Calculated properties

ThMgSn (I4/mmm) by r²SCAN => modulus of elasticity in shear 42.1 GPa, Young's modulus E 106 GPa
Tb2Mg3Ni2 (Cmmm) by PBE => modulus of elasticity in shear 21 GPa, Young's modulus E 55 GPa
MoNiPt (Imm2) by r²SCAN => modulus of elasticity in shear 118.4 GPa, Young's modulus E 311 GPa
Rh4Ir (P-3m1) by r²SCAN => modulus of elasticity in shear 151 GPa, Young's modulus E 388 GPa
CaLu4ON4 (P4/nmm) by r²SCAN => modulus of elasticity in shear 135.2 GPa, Young's modulus E 320 GPa
La3Mg4Ag2 (P-6) by PBE => modulus of elasticity in shear 12 GPa, Young's modulus E 34 GPa
NaLaZn2Sn2 (P63/mmc) by r²SCAN => modulus of elasticity in shear 34 GPa, Young's modulus E 80 GPa
LuAu2Al (Fm-3m) by r²SCAN => modulus of elasticity in shear 6 GPa, Young's modulus E 17 GPa
ferruccite (NaBF4) (Cmcm) by r²SCAN => modulus of elasticity in shear 14.2 GPa, Young's modulus E 37 GPa
WRh6Pt2Zn (C2/m) by r²SCAN => modulus of elasticity in shear 114 GPa, Young's modulus E 299 GPa
YbNiC2 (Cc), without spin polarization by r²SCAN => modulus of elasticity in shear 81 GPa, Young's modulus E 205 GPa
ZrCuSn (P63mc) by r²SCAN => modulus of elasticity in shear 67 GPa, Young's modulus E 167 GPa
Lu2CdTe4 (Fd-3m) by r2SCAN+rVV10 => modulus of elasticity in shear 16 GPa, Young's modulus E 43 GPa
LiIrSn4 (I4/mcm) by r²SCAN => modulus of elasticity in shear 56 GPa, Young's modulus E 137 GPa
YIn (P4/mmm), without spin polarization by r²SCAN => modulus of elasticity in shear 31 GPa, Young's modulus E 79 GPa
2H delafossite CuCrO2 by r²SCAN => modulus of elasticity in shear 60 GPa, Young's modulus E 161 GPa
LiScIr2H6 (Fm-3m) by r²SCAN => modulus of elasticity in shear 40 GPa, Young's modulus E 111 GPa
NdB4 (P4/mbm) by PBE => modulus of elasticity in shear 153 GPa, Young's modulus E 355 GPa
Re6BeB2 (Fddd) by r²SCAN => modulus of elasticity in shear 171 GPa, Young's modulus E 446 GPa
Pt2NiAl (P4/mmm) by PBE => modulus of elasticity in shear 92.3 GPa, Young's modulus E 241 GPa
B2O3 (P21/m) by r2SCAN+rVV10 => modulus of elasticity in shear 30 GPa, Young's modulus E 71.3 GPa; vs experiment: B2O3 (amorphous): Young's modulus 17 GPa; B2O3 (amorphous, glass): shear modulus 6.55 GPa (298 K)
CoSi(PO4)2 (C2) by r²SCAN => modulus of elasticity in shear 21.8 GPa, Young's modulus E 47 GPa
chalcopyrite NaPN2 by PBE => modulus of elasticity in shear 86 GPa, Young's modulus E 211 GPa
YCu3Al4O12 (Im-3) by r²SCAN => modulus of elasticity in shear 153 GPa, Young's modulus E 377 GPa
Ta2VGe6 (C222) by r²SCAN => modulus of elasticity in shear 115.5 GPa, Young's modulus E 276 GPa
RbPbY4Te4 (R-3m) by r²SCAN => modulus of elasticity in shear 26 GPa, Young's modulus E 64 GPa
ScInTeSe (R3m) by r2SCAN+rVV10 => modulus of elasticity in shear 25.2 GPa, Young's modulus E 63 GPa
CaCuZn2Al4 (P4/mmm) by r²SCAN => modulus of elasticity in shear 51 GPa, Young's modulus E 126 GPa
ThGaSi (I41md), no spin by r²SCAN => modulus of elasticity in shear 41 GPa, Young's modulus E 109 GPa
Na2HgSe2 (Ibam) by r2SCAN+rVV10 => modulus of elasticity in shear 9 GPa, Young's modulus E 25 GPa
ScTaBe2B2 (P-3m1) by r²SCAN => modulus of elasticity in shear 166.1 GPa, Young's modulus E 380 GPa
ilmenite NaNbO3 by r2SCAN+rVV10 => modulus of elasticity in shear 45 GPa, Young's modulus E 117 GPa